DFT results

the gas-phase reaction ZrEt → Zr + Et
functional: a collision-limit estimate on r2SCAN-D4//PBE0-D3(BJ)
remark: not checked against measurements; a ground state's spin is unsure; spin-orbit coupling is treated only roughly
log10 of an upper bound on the high-pressure rate constant in s⁻¹ (200 °C): -8.7
log10 of an upper bound on the high-pressure rate constant in s⁻¹ (300 °C): -4.3
log10 of an upper bound on the high-pressure rate constant in s⁻¹ (400 °C): -1.2

interstitial H at the (103)[010] symmetric tilt grain boundary in C11b WSi2, one solute atom per 1.00 nm²
functional: r2SCAN meta-GGA
remark: not checked against measurements
Rice-Wang change in the work of separation per solute atom (negative if embrittling) (solute at its most stable site on either fracture surface): -1.68 eV
change in the work of separation per area (solute at its most stable site on either fracture surface): -0.27 J/m²
free-surface segregation energy from an interstitial site in bulk WSi2 (negative if bound) (solute at its most stable site on either fracture surface): -1.81 eV

reaction VCl<sub>3</sub>(SH)(g) → VCl<sub>3</sub>(g) + SH(g)
functional: B2GP-PLYP-D3(BJ)//ωB97X-D3(BJ)
remark: not checked against measurements
bond dissociation energy at 0 K: 2.63 eV

Rh (Fm-3m, #225), self-supporting film (orientation (100), thickness 0.76 nm), 4 atomic planes, ordered array of 6.9 H adatoms per nm² on the upper surface
functional: r2SCAN meta-GGA
remark: magnetic here, unlike the bulk, perhaps spuriously
relaxed interlayer spacing (layers 1 and 2 from the top): 1.849 Å
relaxed interlayer spacing (layers 2 and 3 from the top): 1.922 Å
relaxed interlayer spacing (layers 3 and 4 from the top): 1.832 Å